Relaxed structures from a DFT study of these cases:
- atomic P on the Mo/Si-terminated tetragonal MoSi2(110) surface; 1.9 P atoms/nm²
- subsurface interstitial P under the Mo/Si-terminated tetragonal MoSi2(110) surface; 1.9 P atoms/nm²
- inward diffusion of P at the Mo/Si-terminated tetragonal MoSi2(110) surface; 1.9 P atoms/nm²
- outward diffusion of P at the Mo/Si-terminated tetragonal MoSi2(110) surface; 1.9 P atoms/nm²
- the transition state for diffusion of P into the Mo/Si-terminated tetragonal MoSi2(110) surface; 1.9 P atoms/nm²

They can include metastable forms, forms that only their symmetry keeps from distorting, and reference structures, such as a clean host or a free molecule. Many lattices were held, and may come from another functional. Learned potentials proposed many of the starting structures, and made any amorphous part.

A slab (18 Mo, 1 P and 36 Si atoms), relaxed in rev-vdW-DF2 with the first 18 atoms held:
55
Lattice="7.8727 0 0 -3.9298 6.8142 0 0 0 24.9" pbc="T T F"
Si -0.647 1.121 5.5
Mo 1.969 1.136 5.5
Si 4.585 1.15 5.5
Mo -1.965 3.407 5.5
Si 0.651 3.421 5.5
Si 3.292 3.393 5.5
Si -3.283 5.693 5.5
Si -0.642 5.664 5.5
Mo 1.974 5.678 5.5
Mo 0 0 7.773
Si 2.616 0.014 7.773
Si -1.318 2.286 7.773
Si 1.322 2.257 7.773
Mo 3.938 2.271 7.773
Si -2.612 4.529 7.773
Mo 0.004 4.543 7.773
Si 2.62 4.557 7.773
Si 1.327 6.8 7.773
Mo 1.969 1.135 10.038
Si 4.588 1.145 10.047
Mo -1.964 3.407 10.038
Si 3.289 3.397 10.047
Mo 1.974 5.678 10.036
Si -0.648 1.124 10.051
Si 0.653 3.418 10.05
Si -3.281 5.69 10.05
Si -0.644 5.667 10.05
Si 2.619 0.005 12.322
Si -1.312 2.278 12.322
Si 1.316 2.264 12.322
Mo 3.938 2.271 12.3
Si -2.615 4.537 12.322
Mo 0.01 4.546 12.311
Si 2.621 4.556 12.321
Si 1.326 6.8 12.321
Mo 3.937 6.811 12.312
Mo 1.974 1.138 14.547
Mo 5.903 3.404 14.547
Si -0.638 1.126 14.63
Si 4.582 1.155 14.569
Si 0.642 3.416 14.63
Si 3.295 3.387 14.569
Si -3.274 5.698 14.631
Si -0.651 5.659 14.63
Mo 1.973 5.678 14.609
Mo 3.938 2.271 16.736
Si 5.202 0.08 16.841
Si 2.674 4.462 16.841
Mo 0.021 4.552 16.807
Mo 3.926 6.804 16.807
Si 2.59 0.037 16.862
Si 1.329 2.223 16.862
Si -1.325 2.319 16.862
Si -2.586 4.505 16.861
P 1.974 5.679 18.58

A slab (18 Mo, 1 P and 36 Si atoms), relaxed in rev-vdW-DF2 with the first 18 atoms held:
55
Lattice="7.8727 0 0 -3.9298 6.8142 0 0 0 24.9" pbc="T T F"
Si -0.647 1.121 5.5
Mo 1.969 1.136 5.5
Si 4.585 1.15 5.5
Mo -1.965 3.407 5.5
Si 0.651 3.421 5.5
Si 3.292 3.393 5.5
Si -3.283 5.693 5.5
Si -0.642 5.664 5.5
Mo 1.974 5.678 5.5
Mo 0 0 7.773
Si 2.616 0.014 7.773
Si -1.318 2.286 7.773
Si 1.322 2.257 7.773
Mo 3.938 2.271 7.773
Si -2.612 4.529 7.773
Mo 0.004 4.543 7.773
Si 2.62 4.557 7.773
Si 1.327 6.8 7.773
Si -0.649 1.125 10.045
Mo 1.968 1.135 10.038
Si 4.586 1.147 10.05
Mo -1.965 3.407 10.036
Si 0.652 3.419 10.049
Si 3.29 3.395 10.049
Si -3.281 5.69 10.045
Si -0.643 5.667 10.05
Mo 1.974 5.679 10.038
Mo 0 0 12.309
Si 2.62 0.01 12.324
Si 1.321 2.266 12.319
Mo 3.939 2.273 12.308
Si 6.556 2.282 12.315
Si -2.613 4.532 12.315
Mo 0.004 4.541 12.308
Si 2.622 4.548 12.319
Si 1.322 6.804 12.324
Si -0.641 1.134 14.58
Mo 1.985 1.138 14.568
Si 4.582 1.157 14.619
Mo -1.965 3.407 14.562
Si 0.656 3.419 14.631
Si 3.287 3.395 14.631
Si -0.64 5.657 14.619
Mo 1.958 5.676 14.568
Si 4.583 5.68 14.58
Mo 0 0 16.71
Si 5.452 0.057 16.807
Mo 3.966 2.251 16.819
Mo -0.024 4.563 16.819
Si -1.509 6.757 16.807
Si -1.281 2.324 16.864
Si 1.297 2.251 16.889
Si 5.223 4.49 16.864
Si 2.645 4.563 16.889
P 0.006 6.813 18.405

A slab (18 Mo, 1 P and 36 Si atoms), relaxed in rev-vdW-DF2 with the first 18 atoms held:
55
Lattice="7.8727 0 0 -3.9298 6.8142 0 0 0 24.9" pbc="T T F"
Si -0.647 1.121 5.5
Mo 1.969 1.136 5.5
Si 4.585 1.15 5.5
Mo -1.965 3.407 5.5
Si 0.651 3.421 5.5
Si 3.292 3.393 5.5
Si -3.283 5.693 5.5
Si -0.642 5.664 5.5
Mo 1.974 5.678 5.5
Mo 0 0 7.773
Si 2.616 0.014 7.773
Si -1.318 2.286 7.773
Si 1.322 2.257 7.773
Mo 3.938 2.271 7.773
Si -2.612 4.529 7.773
Mo 0.004 4.543 7.773
Si 2.62 4.557 7.773
Si 1.327 6.8 7.773
Si -0.65 1.126 10.045
Mo 1.97 1.136 10.038
Si 4.587 1.147 10.05
Mo -1.965 3.406 10.037
Si 0.653 3.419 10.05
Si -3.281 5.689 10.049
Mo 1.973 5.678 10.038
Si 3.291 3.395 10.05
Si -0.643 5.666 10.051
Mo -0.002 0.002 12.302
Si 2.622 0.007 12.32
Si -1.317 2.283 12.322
Si 1.319 2.267 12.324
Mo 3.945 2.273 12.312
Si -2.61 4.525 12.322
Mo -0.001 4.538 12.312
Si 2.623 4.548 12.32
Si 1.32 6.808 12.323
Mo 1.965 1.13 14.543
Si -3.285 5.696 14.544
Mo 1.981 5.68 14.542
Si -0.646 1.12 14.592
Si 4.584 1.148 14.635
Mo -1.975 3.425 14.627
Si 0.654 3.422 14.635
Si 3.273 3.39 14.621
Si -0.63 5.68 14.622
Mo 3.972 6.762 16.726
Mo 3.98 2.315 16.794
Mo -0.052 4.53 16.795
P 5.222 4.588 16.843
Si 2.641 0.069 16.877
Si 6.632 2.149 16.894
Si 1.352 2.217 16.873
Si 2.56 4.563 16.876
Si 1.347 6.755 16.875
Si -1.988 3.475 18.676

A slab (18 Mo, 1 P and 36 Si atoms), relaxed in rev-vdW-DF2 with the first 18 atoms held:
55
Lattice="7.8727 0 0 -3.9298 6.8142 0 0 0 24.9" pbc="T T F"
Si -0.647 1.121 5.5
Mo 1.969 1.136 5.5
Si 4.585 1.15 5.5
Mo -1.965 3.407 5.5
Si 0.651 3.421 5.5
Si 3.292 3.393 5.5
Si -3.283 5.693 5.5
Si -0.642 5.664 5.5
Mo 1.974 5.678 5.5
Mo 0 0 7.773
Si 2.616 0.014 7.773
Si -1.318 2.286 7.773
Si 1.322 2.257 7.773
Mo 3.938 2.271 7.773
Si -2.612 4.529 7.773
Mo 0.004 4.543 7.773
Si 2.62 4.557 7.773
Si 1.327 6.8 7.773
Mo 1.969 1.136 10.037
Mo -1.964 3.408 10.04
Si 0.652 3.418 10.045
Si 3.29 3.395 10.049
Si -3.282 5.69 10.048
Si -0.644 5.668 10.044
Mo 1.971 5.678 10.039
Si 4.587 1.148 10.05
Si 7.223 1.124 10.051
Si 2.619 0.01 12.316
Si 1.32 2.26 12.312
Mo 3.939 2.273 12.31
Si 6.553 2.282 12.327
Mo 0.001 4.542 12.31
Si 5.254 4.535 12.321
Si 2.627 4.551 12.32
Mo -3.928 6.813 12.308
Si 1.324 6.806 12.324
Si -0.642 1.119 14.6
Mo 1.967 1.135 14.555
Si 4.577 1.144 14.621
Si 0.677 3.418 14.572
Si 3.293 3.399 14.632
Mo 5.903 3.383 14.594
Si -0.657 5.664 14.587
Mo 1.983 5.691 14.564
Si 4.588 5.689 14.631
Mo -0.016 4.513 16.695
Mo -0.027 0.069 16.801
Mo 3.963 2.242 16.806
P -1.199 2.434 16.835
Si 1.194 6.66 16.848
Si 2.568 0.013 16.867
Si 1.391 2.266 16.868
Si 2.592 4.545 16.885
Si -2.633 4.602 16.904
Si 5.941 1.202 18.527

A slab (18 Mo, 1 P and 36 Si atoms), relaxed in rev-vdW-DF2 with the first 18 atoms held:
55
Lattice="7.8727 0 0 -3.9298 6.8142 0 0 0 24.9" pbc="T T F"
Si -0.647 1.121 5.5
Mo 1.969 1.136 5.5
Si 4.585 1.15 5.5
Mo -1.965 3.407 5.5
Si 0.651 3.421 5.5
Si 3.292 3.393 5.5
Si -3.283 5.693 5.5
Si -0.642 5.664 5.5
Mo 1.974 5.678 5.5
Mo 0 0 7.773
Si 2.616 0.014 7.773
Si -1.318 2.286 7.773
Si 1.322 2.257 7.773
Mo 3.938 2.271 7.773
Si -2.612 4.529 7.773
Mo 0.004 4.543 7.773
Si 2.62 4.557 7.773
Si 1.327 6.8 7.773
Si -0.647 1.124 10.049
Mo 1.969 1.137 10.039
Si 4.586 1.148 10.046
Mo -1.962 3.407 10.042
Si 0.653 3.417 10.046
Si 3.29 3.395 10.049
Si -3.282 5.691 10.047
Si -0.643 5.665 10.046
Mo 1.972 5.676 10.043
Mo 0.006 0.001 12.315
Si 2.613 0.018 12.299
Si 5.261 0.003 12.313
Si -1.314 2.279 12.325
Si 1.325 2.252 12.324
Mo 3.935 2.267 12.315
Si 2.624 4.55 12.325
Si 5.245 4.533 12.314
Mo -0.002 4.554 12.332
Mo -1.948 3.436 14.534
Mo 1.941 5.679 14.533
Mo 1.985 1.105 14.601
Si 7.221 1.113 14.636
Si 4.608 1.167 14.636
Si 0.682 3.368 14.575
Si 3.302 3.39 14.633
P -0.627 5.637 14.579
Si 4.563 5.68 14.636
Mo -0.001 4.558 16.666
Mo 0.014 0.007 16.804
Mo 3.93 2.264 16.802
Si -1.335 2.329 16.866
Si 1.28 2.354 16.891
Si 5.268 4.497 16.877
Si 2.598 4.597 16.86
Si -1.263 6.752 16.936
Si 1.354 6.782 16.872
Si 1.929 1.15 18.752

A slab (18 Mo, 1 P and 36 Si atoms), relaxed in rev-vdW-DF2 with the first 18 atoms held:
55
Lattice="7.8727 0 0 -3.9298 6.8142 0 0 0 24.9" pbc="T T F"
Si -0.647 1.121 5.5
Mo 1.969 1.136 5.5
Si 4.585 1.15 5.5
Mo -1.965 3.407 5.5
Si 0.651 3.421 5.5
Si 3.292 3.393 5.5
Si -3.283 5.693 5.5
Si -0.642 5.664 5.5
Mo 1.974 5.678 5.5
Mo 0 0 7.773
Si 2.616 0.014 7.773
Si -1.318 2.286 7.773
Si 1.322 2.257 7.773
Mo 3.938 2.271 7.773
Si -2.612 4.529 7.773
Mo 0.004 4.543 7.773
Si 2.62 4.557 7.773
Si 1.327 6.8 7.773
Mo 1.969 1.136 10.042
Si 4.587 1.147 10.043
Si 0.651 3.419 10.049
Si 3.29 3.396 10.042
Mo 5.907 3.406 10.04
Si -3.283 5.694 10.047
Si -0.644 5.666 10.047
Mo 1.974 5.68 10.039
Si -0.648 1.123 10.051
Si 2.625 0.009 12.321
Si -1.314 2.285 12.325
Si 1.313 2.258 12.324
Mo 3.937 2.273 12.31
Si -2.611 4.532 12.299
Mo 0.005 4.545 12.313
Si 2.617 4.547 12.308
Si 1.327 6.803 12.316
Mo 3.946 6.804 12.33
Mo 2.004 5.677 14.548
Mo 1.94 1.093 14.563
Si 4.591 1.148 14.579
Si -0.678 1.175 14.624
Mo -1.974 3.449 14.56
Si 0.646 3.422 14.632
Si 3.261 3.381 14.581
Si -0.622 5.667 14.634
P 4.568 5.717 14.637
Mo 3.935 2.271 16.688
Mo 0 4.572 16.809
Mo 3.95 6.767 16.758
Si 2.758 0.138 16.867
Si 1.335 2.272 16.89
Si 6.538 2.252 16.879
Si 5.165 4.364 16.922
Si 2.58 4.529 16.87
Si 1.379 6.805 16.864
Si -1.999 5.728 18.598

A slab (18 Mo, 1 P and 36 Si atoms), relaxed in rev-vdW-DF2 with the first 18 atoms held:
55
Lattice="7.8727 0 0 -3.9298 6.8142 0 0 0 24.9" pbc="T T F"
Si -0.647 1.121 5.5
Mo 1.969 1.136 5.5
Si 4.585 1.15 5.5
Mo -1.965 3.407 5.5
Si 0.651 3.421 5.5
Si 3.292 3.393 5.5
Si -3.283 5.693 5.5
Si -0.642 5.664 5.5
Mo 1.974 5.678 5.5
Mo 0 0 7.773
Si 2.616 0.014 7.773
Si -1.318 2.286 7.773
Si 1.322 2.257 7.773
Mo 3.938 2.271 7.773
Si -2.612 4.529 7.773
Mo 0.004 4.543 7.773
Si 2.62 4.557 7.773
Si 1.327 6.8 7.773
Si -0.647 1.124 10.05
Mo 1.968 1.138 10.04
Si 4.595 1.142 10.036
Si 0.64 3.427 10.018
Si 3.294 3.403 10.032
Si -0.642 5.659 10.038
Mo 5.906 3.403 10.064
Si -3.278 5.7 10.067
Mo 1.985 5.682 10.059
Si 2.656 0.002 12.225
Si 1.361 2.326 12.219
Mo 3.942 2.269 12.287
Si 6.534 2.269 12.344
Mo 0.001 4.545 12.319
Si 2.635 4.556 12.333
Si 1.342 6.805 12.346
Mo 0.029 0.014 12.358
Si 5.239 4.543 12.369
P 1.202 1.236 14.312
Si -0.644 5.522 14.541
Si 4.42 1.136 14.556
Si 3.268 3.397 14.615
Mo 5.815 3.372 14.588
Mo 1.933 5.608 14.564
Si 0.539 3.434 14.701
Si 4.471 5.593 14.768
Si 6.877 1.089 14.852
Mo 2.482 0.305 16.162
Mo 3.841 2.299 16.761
Mo -0.113 4.535 16.812
Si 5.134 4.385 17.012
Si 1.165 6.748 16.985
Mo 3.774 6.715 16.95
Si 6.438 2.233 17.055
Si 2.489 4.539 17.053
Si 1.228 2.359 17.221
Si -1.859 5.978 18.406

A slab (18 Mo, 1 P and 36 Si atoms), relaxed in rev-vdW-DF2 with the first 18 atoms held:
55
Lattice="7.8727 0 0 -3.9298 6.8142 0 0 0 24.9" pbc="T T F"
Si -0.647 1.121 5.5
Mo 1.969 1.136 5.5
Si 4.585 1.15 5.5
Mo -1.965 3.407 5.5
Si 0.651 3.421 5.5
Si 3.292 3.393 5.5
Si -3.283 5.693 5.5
Si -0.642 5.664 5.5
Mo 1.974 5.678 5.5
Mo 0 0 7.773
Si 2.616 0.014 7.773
Si -1.318 2.286 7.773
Si 1.322 2.257 7.773
Mo 3.938 2.271 7.773
Si -2.612 4.529 7.773
Mo 0.004 4.543 7.773
Si 2.62 4.557 7.773
Si 1.327 6.8 7.773
Mo 1.971 1.134 10.04
Si 4.586 1.148 10.049
Si 7.217 1.13 10.036
Si 0.651 3.428 10.039
Si -0.632 5.66 10.019
Si 4.589 5.682 10.03
Si 3.287 3.386 10.067
Mo 5.898 3.404 10.057
Mo 1.977 5.684 10.064
Si 1.282 2.27 12.224
Si -1.352 6.763 12.223
Si 5.278 0.003 12.344
Mo 7.87 0.002 12.285
Si 6.539 2.281 12.347
Mo 0.008 4.542 12.321
Si 5.248 4.531 12.331
Mo 3.908 2.257 12.358
Si 2.643 4.544 12.368
P 2.744 1.044 14.322
Si 0.65 3.566 14.542
Si -0.475 1.136 14.554
Mo -1.926 3.476 14.562
Si -3.256 5.691 14.614
Mo 2.067 5.712 14.586
Si -0.529 5.656 14.701
Si 3.412 3.495 14.762
Si 4.942 1.179 14.853
Mo 1.458 1.976 16.166
Mo 0.119 4.556 16.813
Mo -3.83 6.792 16.76
Mo 4.105 2.371 16.947
Si -1.158 2.342 16.984
Si 2.745 4.707 17.011
Si 5.372 0.039 17.063
Si -2.483 4.549 17.057
Si -1.225 6.728 17.224
Si 1.869 3.115 18.408

A slab (18 Mo, 1 P and 36 Si atoms), relaxed in rev-vdW-DF2 with the first 18 atoms held:
55
Lattice="7.8727 0 0 -3.9298 6.8142 0 0 0 24.9" pbc="T T F"
Si -0.647 1.121 5.5
Mo 1.969 1.136 5.5
Si 4.585 1.15 5.5
Mo -1.965 3.407 5.5
Si 0.651 3.421 5.5
Si 3.292 3.393 5.5
Si -3.283 5.693 5.5
Si -0.642 5.664 5.5
Mo 1.974 5.678 5.5
Mo 0 0 7.773
Si 2.616 0.014 7.773
Si -1.318 2.286 7.773
Si 1.322 2.257 7.773
Mo 3.938 2.271 7.773
Si -2.612 4.529 7.773
Mo 0.004 4.543 7.773
Si 2.62 4.557 7.773
Si 1.327 6.8 7.773
Si 0.65 3.418 10.035
Si 3.291 3.396 10.049
Mo 5.908 3.404 10.032
Si -0.648 5.674 10.027
Si 4.586 5.692 10.025
Mo 1.981 1.146 10.058
Si 7.224 1.123 10.058
Si 4.588 1.162 10.059
Mo 1.963 5.677 10.06
Si -2.587 4.554 12.222
Si 2.613 0.008 12.333
Si -1.292 2.293 12.311
Si 1.316 2.267 12.309
Mo -0.017 4.547 12.292
Si 2.606 4.548 12.343
Si 1.306 6.812 12.323
Mo 3.949 6.777 12.308
Mo 3.976 2.314 12.398
Si 7.169 1.028 14.494
Mo 1.901 1.097 14.528
Si 4.429 1.018 14.645
Si 0.384 3.453 14.581
Mo 1.873 5.68 14.56
Si 2.822 3.394 14.695
P 5.106 3.423 14.716
Si -0.706 5.679 14.652
Si 4.48 5.716 14.665
Mo -1.224 2.532 16.404
Mo 7.841 0.044 16.734
Mo 3.863 2.398 16.7
Si 2.582 0.12 16.936
Mo -0.03 4.715 16.853
Si 5.262 0.143 16.981
Si 2.543 4.667 16.952
Si 1.32 2.264 17.111
Si -2.728 4.792 17.479
Si 5.628 2.88 18.723

A slab (18 Mo, 1 P and 36 Si atoms), relaxed in rev-vdW-DF2 with the first 18 atoms held:
55
Lattice="7.8727 0 0 -3.9298 6.8142 0 0 0 24.9" pbc="T T F"
Si -0.647 1.121 5.5
Mo 1.969 1.136 5.5
Si 4.585 1.15 5.5
Mo -1.965 3.407 5.5
Si 0.651 3.421 5.5
Si 3.292 3.393 5.5
Si -3.283 5.693 5.5
Si -0.642 5.664 5.5
Mo 1.974 5.678 5.5
Mo 0 0 7.773
Si 2.616 0.014 7.773
Si -1.318 2.286 7.773
Si 1.322 2.257 7.773
Mo 3.938 2.271 7.773
Si -2.612 4.529 7.773
Mo 0.004 4.543 7.773
Si 2.62 4.557 7.773
Si 1.327 6.8 7.773
Si 7.228 1.117 10.048
Si 0.655 3.414 10.031
Si 3.293 3.395 10.048
Mo 5.907 3.405 10.033
Si -0.646 5.673 10.026
Si 4.584 5.696 10.028
Mo 1.983 1.145 10.063
Si 4.589 1.158 10.058
Mo 1.964 5.673 10.069
Si -1.286 2.287 12.25
Si -2.582 4.568 12.226
Si 2.619 0.01 12.325
Si 1.328 2.262 12.333
Mo -0.013 4.538 12.295
Si 2.61 4.545 12.347
Si 1.311 6.808 12.341
Mo 3.943 6.801 12.328
Mo 3.988 2.305 12.399
Mo 1.925 1.074 14.538
Si 7.237 0.967 14.563
Si 0.42 3.429 14.561
P 5.078 3.368 14.59
Si -0.703 5.638 14.614
Mo 1.892 5.664 14.567
Si 4.429 0.975 14.661
Si 4.501 5.676 14.715
Si 2.827 3.377 14.752
Mo -1.298 2.544 16.297
Mo 3.906 2.298 16.726
Mo -0.022 4.632 16.788
Mo 3.898 6.801 16.821
Si 2.567 0.059 16.996
Si 2.575 4.562 17.01
Si 1.257 6.755 16.997
Si 1.294 2.222 17.086
Si -2.62 4.658 17.278
Si 5.978 1.494 18.518

A slab (18 Mo, 1 P and 36 Si atoms), relaxed in rev-vdW-DF2 with the first 18 atoms held:
55
Lattice="7.8727 0 0 -3.9298 6.8142 0 0 0 24.9" pbc="T T F"
Si -0.647 1.121 5.5
Mo 1.969 1.136 5.5
Si 4.585 1.15 5.5
Mo -1.965 3.407 5.5
Si 0.651 3.421 5.5
Si 3.292 3.393 5.5
Si -3.283 5.693 5.5
Si -0.642 5.664 5.5
Mo 1.974 5.678 5.5
Mo 0 0 7.773
Si 2.616 0.014 7.773
Si -1.318 2.286 7.773
Si 1.322 2.257 7.773
Mo 3.938 2.271 7.773
Si -2.612 4.529 7.773
Mo 0.004 4.543 7.773
Si 2.62 4.557 7.773
Si 1.327 6.8 7.773
Mo 1.977 1.139 10.043
Si 4.591 1.149 10.038
Mo -1.963 3.405 10.028
Si 0.65 3.417 10.036
Si 3.3 3.401 10.045
Si -0.653 5.662 10.042
Mo 1.967 5.673 10.043
Si -0.651 1.128 10.055
Si -3.275 5.678 10.06
Mo -0.01 0.016 12.292
Si 2.62 0.004 12.308
Si -1.338 2.327 12.32
Si 1.329 2.276 12.31
Mo 3.942 2.271 12.311
Mo 0.008 4.542 12.305
Si 2.63 4.549 12.311
Si 1.308 6.808 12.317
Si -2.586 4.489 12.468
Si 7.286 1.005 14.46
Mo 1.97 1.117 14.557
Si 4.61 1.224 14.602
Si 0.571 3.427 14.581
Si 3.235 3.385 14.598
Si -0.609 5.708 14.581
Mo 1.986 5.663 14.569
Si 4.605 5.662 14.561
Mo 6.593 2.217 16.472
P -2.544 4.499 16.656
Mo -0.099 4.551 16.742
Mo 3.959 2.398 16.769
Mo -3.893 6.775 16.755
Si 2.64 0.095 16.921
Si 2.434 4.526 16.909
Si 1.344 2.201 17.004
Si 1.284 6.784 16.972
Si 4.133 4.944 18.603
Si -1.896 3.401 18.708

A slab (18 Mo, 1 P and 36 Si atoms), relaxed in rev-vdW-DF2 with the first 18 atoms held:
55
Lattice="7.8727 0 0 -3.9298 6.8142 0 0 0 24.9" pbc="T T F"
Si -0.647 1.121 5.5
Mo 1.969 1.136 5.5
Si 4.585 1.15 5.5
Mo -1.965 3.407 5.5
Si 0.651 3.421 5.5
Si 3.292 3.393 5.5
Si -3.283 5.693 5.5
Si -0.642 5.664 5.5
Mo 1.974 5.678 5.5
Mo 0 0 7.773
Si 2.616 0.014 7.773
Si -1.318 2.286 7.773
Si 1.322 2.257 7.773
Mo 3.938 2.271 7.773
Si -2.612 4.529 7.773
Mo 0.004 4.543 7.773
Si 2.62 4.557 7.773
Si 1.327 6.8 7.773
Mo 1.969 1.136 10.025
Si 0.632 3.456 9.953
Si -0.622 5.631 9.955
Si 4.604 1.146 10.077
Si 7.207 1.125 10.075
Mo -1.965 3.407 10.075
Si 3.299 3.411 10.076
Mo 1.974 5.678 10.075
Si 4.583 5.674 10.076
Si 1.204 2.451 12.027
Si -1.205 6.629 12.03
Mo 0.009 0.006 12.329
Mo 3.935 2.269 12.326
Mo 0.004 4.542 12.439
Si 6.529 2.272 12.461
Si 5.236 4.513 12.458
Si 2.644 4.572 12.457
Si 1.353 6.811 12.455
P 1.979 1.144 13.524
Mo 5.888 3.397 14.739
Mo 1.983 5.684 14.74
Si 4.605 1.146 14.908
Si 7.195 1.125 14.913
Si 0.671 3.374 14.889
Si 3.3 3.418 14.915
Si -0.673 5.704 14.88
Si 4.577 5.669 14.91
Mo 1.958 1.128 15.717
Mo -0.002 4.544 16.991
Mo 3.957 2.283 17.091
Mo 3.908 6.799 17.095
Si 6.529 2.319 17.161
Si -2.599 4.509 17.156
Si 2.593 4.574 17.158
Si 1.333 6.768 17.153
Si 1.178 2.427 17.739
Si -1.189 6.661 17.756

A slab (18 Mo, 1 P and 36 Si atoms), relaxed in rev-vdW-DF2 with the first 18 atoms held:
55
Lattice="7.8727 0 0 -3.9298 6.8142 0 0 0 24.9" pbc="T T F"
Si -0.647 1.121 5.5
Mo 1.969 1.136 5.5
Si 4.585 1.15 5.5
Mo -1.965 3.407 5.5
Si 0.651 3.421 5.5
Si 3.292 3.393 5.5
Si -3.283 5.693 5.5
Si -0.642 5.664 5.5
Mo 1.974 5.678 5.5
Mo 0 0 7.773
Si 2.616 0.014 7.773
Si -1.318 2.286 7.773
Si 1.322 2.257 7.773
Mo 3.938 2.271 7.773
Si -2.612 4.529 7.773
Mo 0.004 4.543 7.773
Si 2.62 4.557 7.773
Si 1.327 6.8 7.773
Si 0.803 3.575 9.822
Si 7.059 1.012 9.862
Mo 1.987 1.117 10.029
Si 4.544 1.146 10.123
Mo -1.95 3.388 10.102
Si 3.34 3.398 10.108
Si -3.261 5.677 10.099
Si -0.656 5.666 10.129
Mo 1.982 5.687 10.112
Si 0.281 2.209 11.478
Si 2.577 0.055 12.446
Mo 3.915 2.288 12.382
Si 2.691 4.686 12.402
Mo 3.92 6.793 12.443
Si -2.589 4.562 12.46
Mo 0.011 4.584 12.464
Si 1.275 6.804 12.452
Si 6.31 2.223 12.737
P 1.653 2.72 13.023
Mo 1.981 1.189 14.748
Mo 1.964 5.74 14.721
Si -0.638 1.158 14.848
Mo -1.975 3.471 14.771
Si -0.65 5.728 14.824
Si -3.271 5.758 14.8
Si 4.573 1.189 14.864
Si 0.593 3.509 14.964
Si 3.334 3.528 14.957
Mo 0.01 0.054 16.937
Mo 3.937 2.322 16.974
Mo -0.016 4.635 16.99
Si 5.282 0.032 17.121
Si 2.597 0.087 17.171
Si 1.341 2.281 17.155
Si -1.334 2.362 17.151
Si -2.617 4.574 17.171
Si 2.596 4.667 17.178
